Computed values

BaAg4Sb2 in #136
functional: r2SCAN
average volume per atom: 24.3 Å³/atom

cadmium germanium diarsenide (CdGeAs2) in #43
functional: r2SCAN
average volume per atom: 25.3 Å³/atom

Ti2Pd2GaSb in #122
functional: N12
average volume per atom: 18.1 Å³/atom

Ta3W2Mo3 in #71
functional: PET-OMAD-S (machine-learned potential)
average volume per atom: 16.2 Å³/atom

AgInSn3 in C2/m
functional: SevenNet-0 (machine-learned potential)
average volume per atom: 27.2 Å³/atom

Ba2UMnS4O2 in #139
functional: r2SCAN
average volume per atom: 22.2 Å³/atom

CoPtNi2 in #99
functional: PBEsol
average volume per atom: 11.7 Å³/atom

LaScCu2O4 in #12
functional: PBEsol
remark: doubtful: it relaxed to a cell whose proportions differ from the given one's by over 8%
average volume per atom: 15.2 Å³/atom

CaAlGeO4F in #15
functional: PBE0
average volume per atom: 11.5 Å³/atom

Cs4TeSe5 in Cm
functional: r2SCAN
average volume per atom: 39.8 Å³/atom

Cu4Al4S4Te3Se in #6
functional: PBEsol
average volume per atom: 21.5 Å³/atom

Cs2OsO4 in #121
functional: LDA
average volume per atom: 25.4 Å³/atom